DFT results

At the r²SCAN level, the a-Sr0.7Hf0.3O1.3/MoS2 monolayer heterojunction (remark: a learned potential made the glass; this method failed its lab check) shows a ρ (insulator) of 5.565 g/cm3 and a relative permittivity of the insulating film at optical frequencies of 3.302.
According to r²SCAN, Pt2Ag6Au [C2/m] has a zz component of the Pt electric-field-gradient tensor in its principal axis system of 3.35 ×10²¹ V/m², an EFG asymmetry parameter η at the Pt site of 0.06, a zz component of the Au electric-field-gradient tensor in its principal axis system of 12.7 ×10²¹ V/m², an EFG asymmetry parameter η at the Au site of 0.04, an Au quadrupolar coupling constant C_Q (absolute value) of 168 MHz and an Au NQR frequency ν_NQR (highest line) of 83.8 MHz.
At the r2SCAN+rVV10 with HSE06 band edges level, substitutional Gd on the Bi site in BiI3 (bismuth iodide) [P-31m] (in equilibrium with the host's decomposition products) shows a formation energy at the VBM for charge state 0 of 0.04 eV.
According to r²SCAN, the 197Au Mössbauer spectrum of La3Au2Zn3 [Cmcm] has a nuclear quadrupole splitting of Au of 3.64 mm/s, a zz component of the Au electric-field-gradient tensor in its principal axis system of 33.1 ×10²¹ V/m² and an EFG asymmetry parameter η at the Au site of 0.48.
At the r2SCAN+rVV10 level, BiSbPo3 [R3m] shows an energy above hull (E_hull) of 1 meV per atom.
At the r2SCAN with HSE06 band edges level, K on Ba's site in BaSr2O3 [P-3m1] (in the growth that favours it most) (remark: further charges may be stable) shows a formation energy at the VBM for charge state -1 of 1.32 eV.
According to r2SCAN with spin–orbit coupling, BaCrRuP2 [I-4m2] has an orbital moment per Cr atom (M ∥ c) of 0.017 μ_B and a m_L(Cr) with spins along the a direction of 0.006 μ_B.
According to r²SCAN, Mn3IrSi [P213] has a zz component of the Ir electric-field-gradient tensor in its principal axis system of 7.51 ×10²¹ V/m² and an EFG asymmetry parameter η at the Ir site of 0.50.